DFT results

PBEsol predicts that interstitial Mg in wurtzite GaN [P63mc] (in the lowest form on its migration path) (remark: a rival form or path lies close; not checked against measurements) has a V_rel (q = +2, E_F = VBM) of 11.8 Å³ and a charge-state +2 relaxation volume, Fermi level pinned to the conduction band edge of 23.0 Å³. r²SCAN+rVV10 predicts that an O atom (in MoO2; bonded to Mo, and to Ru of the surface) of the adsorbed product of the step MoO2Cl* → MoO2* + Cl* (earlier: MoO2Cl2 dissociates at its bond to Cl) on adsorbate-free Ru (0001) facet (surface coverage 0.99 nm⁻²) (remark: the product may have lower forms) has an internuclear distance of the oxygen-molybdenum bond of 1.81 Å, a bond length between adsorbate O and surface Ru of 2.06 Å and a height along the surface normal, measured from the adsorbate-free slab's topmost heavy atom of 2.1 Å. ωB97M-V//r²SCAN+rVV10 gives the reaction O-H* + PH2(tBu) → O-PH(tBu)* + H2 (PH2(tBu) = (tert-butyl)phosphine) on amorphous SiO2 with 4.1 OH per nm² (1.45 nm² cell) (remark: r2SCAN+rVV10 missed its lab check on barriers; one patch of a glass that a learned potential made; the slab has a lower form) an activation energy E_a referenced to the adsorbed state of 3.02 eV and a ΔE‡ relative to the separated reactants of 2.18 eV. HSE06-D3(BJ)//r²SCAN+rVV10 with a ωB97M-V cluster correction gives the reaction SiH3(g) + H* → SiH4(g) (abstraction by a radical) at a surface Si atom on H-covered Si(111) (1.15 nm² cell) (remark: r2SCAN+rVV10 missed its lab check on barriers; no saddle was found) an overall ΔE‡ including the desorption step (greatest rise from any state to any that follows it) of 0.19 eV. r2SCAN gives Cd on La's site in hexagonal La2O3 [P-3m1] (remark: this charge state isn't settled) a nearest-neighbour Cd–O distance, charge state +2 of 2.29 Å and a displacement of Cd from the lattice site in charge state +2 of 0.53 Å. rev-vdW-DF2 gives the band of the N-H stretch of weakly hydrogen-bonded NH bonded to two Si (one mode per cell) at the reacting site before the step N-H* + SiMe2(NMe2)2 → N-SiMe(NMe2)2* + CH4 on β-phase Si₃N₄ (0001) surface with areal densities of 6.0 NH₂/nm² and 6.0 NH/nm² (cell covering 1.5 square nanometres) (remark: such values missed their lab check in r2SCAN+rVV10) a harmonic vibrational frequency of 3261 cm^-1. B2GP-PLYP-D3(BJ)//ωB97X-D3(BJ) predicts that the gas-phase dissociation NiCpH → NiCp + H (remark: not checked against measurements) has a bond dissociation energy (BDE) at 0 K of 2.18 eV. a collision-limit estimate on ωB97M(2)//PBE0-D3(BJ) gives the gas-phase reaction AsI → As + I (remark: not checked against measurements) a log10 k_∞ (s⁻¹), upper bound, 200 °C of -7.4, a log10 k_∞ (s⁻¹), upper bound, 300 °C of -3.6 and a log10 k_∞ (s⁻¹), upper bound, 400 °C of -0.9. a collision-limit estimate on ωB97M(2)//PBE0-D3(BJ) predicts that the gas-phase reaction SiH3(OPh) → SiH3 + OPh (remark: not checked against measurements) has a log10 k_∞ (s⁻¹), upper bound, 200 °C of -24.6, a log10 k_∞ (s⁻¹), upper bound, 300 °C of -17.1 and a log10 k_∞ (s⁻¹), upper bound, 400 °C of -11.8. scalar-relativistic MP2 gives the isolated neutral Sr–Mo diatomic system (lowest unrestricted SCF solution located) (remark: unlike r2SCAN's) a difference between the numbers of majority- and minority-spin electrons at 1 Å of 0.00, a difference between the numbers of majority- and minority-spin electrons at 1.4 Å of 2, a difference between the numbers of majority- and minority-spin electrons at 1.5 Å of 2, a difference between the numbers of majority- and minority-spin electrons at 1.6 Å of 2 and a difference between the numbers of majority- and minority-spin electrons at 2.6 Å of 6. LDA on r²SCAN+rVV10 geometries gives an unsupported ultrathin film of rutile-phase TiO₂ (P42/mnm) consisting of 6 cation planes parallel to (100) (2×2 in-plane cell, NH takes the place of 3 of the oxygen atoms per 54 Å² of each surface) (remark: not checked against measurements; sensitive to the arrangement of H) an unsigned vacuum potential jump ΔV_vac between opposite faces of 0.03 eV. LDA gives Sr-Zr co-doped wurtzite AlN with 25% Sr and 25% Zr on the cation sites (unstressed, disorder represented by a single Al₂₄Sr₁₂Zr₁₂N₄₈ quasirandom cell) (remark: not checked against measurements) a cell length a of 3.442 Å and a lattice parameter c of 5.172 Å. r2SCAN gives an O atom (of a hydroxyl; neighbours Ga at 1.85 Å (which has 4 O), In at 2.18 Å (5 O); H at 0.992 Å; 0.99 Å from the defect) at interstitial H (charge -1; as a hydroxyl; nearest metals Ga at 2.5 Å, In at 2.6 Å, Zn at 2.8 Å, In at 3.0 Å and In at 3.1 Å) in low-density a-InGaZnO₄ (ρ = 5.24 g/cm³) (remark: such values missed their lab check; a learned potential made the glass; metals trap two of the electrons, and in HSE06 such forms are almost never as stable as charge +1) a ¹⁷O NMR quadrupolar coupling parameter C_Q of 6.37 MHz and a quadrupolar asymmetry of 0.55. HSE06 on r²SCAN geometries gives an In atom (bonded to 5 O; 3.03 Å from the defect) at interstitial H (charge -1; as H on metal; nearest metals Zn at 1.7 Å, In at 1.9 Å, In at 2.6 Å, Zn at 2.7 Å and In at 3.0 Å) in amorphous In-Ga-Zn-O (In:Ga:Zn = 2:1:1) (remark: such values missed their lab check, which had only other elements; a learned potential made the glass; usually not the lowest form at this charge) a C_Q (e²qQ/h) of ¹¹⁵In of 220 MHz. r²SCAN+rVV10 predicts that a single Ir adatom on bare TiN(111), ending in Ti (remark: this method missed its lab check on metal adatoms; the program warned about an electronic state; the slab's magnetism may be an artefact) has an adsorption energy referenced to the isolated gas-phase atom (negative if bound) of -7.864 eV. LDA gives orthorhombic Pca2₁ Hf₀.₅Zr₀.₅O₂ (+2% biaxial strain relative to the polar phase's (001) plane, lowest-energy orientation for this phase, one Hf₁₆Zr₁₆O₆₄ SQS cell) (remark: not checked against measurements) a shortest edge length of the pseudo-cubic unit cell of 4.929 Å, a middle pseudocubic lattice parameter of 5.097 Å and a long-axis lattice parameter of the pseudocubic cell of 5.302 Å.